According to MACE-MPA-0 (machine-learned potential), Pd2ZrSr [P4/mmm, No. 123] (remark: without LO-TO splitting) has a highest zone-center phonon frequency of 147 cm⁻¹.
According to PET-OMat-S (machine-learned potential), ZnW2Ti3 [P4/mmm, No. 123] (remark: without LO-TO splitting) has a highest zone-center phonon frequency of 271 cm⁻¹.
According to MACE-MPA-0 (machine-learned potential), ScCuIn [P-62m] (remark: without LO-TO splitting) has a highest zone-center phonon frequency of 195 cm⁻¹.
At the PBEsol level, CdGeTeO6 [P312] (remark: without LO-TO splitting) shows a highest zone-center phonon frequency of 684 cm⁻¹.
According to PET-OMAD-S+D3(BJ) (machine-learned potential), Cs2AuBr7 [I4/mmm] (remark: without LO-TO splitting) has a highest zone-center phonon frequency of 254 cm⁻¹.
At the PBEsol level, Au4Y2Mg3 [P-3m1, No. 164] (remark: without LO-TO splitting) shows a highest zone-center phonon frequency of 248 cm⁻¹.
According to PET-OMat-S (machine-learned potential), Ga5CoRh4 [P4/mmm, No. 123] (remark: without LO-TO splitting) has a highest zone-center phonon frequency of 232 cm⁻¹.
At the rVV10 level, In2SeS [P63mc, No. 186] (remark: without LO-TO splitting) shows a highest zone-center phonon frequency of 260 cm⁻¹.
At the PBEsol level, RbCsHOCl [Cm, No. 8] (remark: without LO-TO splitting) shows a highest zone-center phonon frequency of 3653 cm⁻¹.
At the PET-OMat-S (machine-learned potential) level, CuY2Te [Cmcm, No. 63] (remark: without LO-TO splitting) shows a highest zone-center phonon frequency of 174 cm⁻¹.
At the rVV10 level, RuMnSe2 [P-4m2, No. 115] (remark: without LO-TO splitting) shows a highest zone-center phonon frequency of 277 cm⁻¹.
According to PET-OMAD-S (machine-learned potential), Ga8Al3 [C2/m] (remark: doubtful: it relaxed to a cell whose proportions differ from the given one's by over 8%; without LO-TO splitting) has a highest zone-center phonon frequency of 205 cm⁻¹.
At the PET-OMat-S (machine-learned potential) level, PtCo2Fe [I-4m2, No. 119] (remark: without LO-TO splitting) shows a highest zone-center phonon frequency of 230 cm⁻¹.
At the SevenNet-l3i5 (machine-learned potential) level, InAg2Ca [P63/mmc, No. 194] (remark: without LO-TO splitting) shows a highest zone-center phonon frequency of 177 cm⁻¹.
At the PBEsol level, W6Ta5Ti [Immm, No. 71] (remark: without LO-TO splitting) shows a highest zone-center phonon frequency of 268 cm⁻¹.
At the PBEsol level, Ti2V2O7 [C2/m, No. 12] (remark: without LO-TO splitting) shows a highest zone-center phonon frequency of 874 cm⁻¹.